Simulation summary

Compound; Space group; Case; Theory; Remark; E_f [eV]
LaAu₇Zn₅; C2, No. 5; neutral Au vacancy defect (VAu) (next to 6 Au, 2 La and 4 Zn), 26-atom cell, from the pure elements; DFT (PBEsol); -; 0.9
GaB4P5; Imm2; neutral B vacancy (site 2 of 2), 30-atom cell, from the pure elements; r2SCAN meta-GGA; -; 3.9
Ag7In6; R-3m; neutral In vacancy (8-fold site), 26-atom cell, Ag-rich; DFT (PBEsol); doubtful; 0.6
Pt₆PdSn; P4/mmm, No. 123; neutral Pd vacancy defect (VPd), 32-atom cell, from the pure elements; OFR2; doubtful: it includes the strain energy of another functional's geometry; 1.0
Pd2Te3; R-3m; neutral Pd interstitial, 35-atom cell, Pd-rich; mBEEF; doubtful: it includes the strain energy of another functional's geometry; -0.8
Ba2SrB2O6; C2/m; neutral Li interstitial, 33-atom cell, from the pure elements; MACE-MPA-0 (machine-learned potential); -; 0.2
ScNi2Ga; Fm-3m; neutral Sc vacancy, 32-atom cell, from the pure elements; optPBE-vdW; -; 2.8
Pd₅AuAs; P4/mmm, No. 123; neutral Pd vacancy defect (VPd) (11-fold site), 28-atom cell, from the pure elements; PET-OMAD-S (machine-learned potential); -; 1.3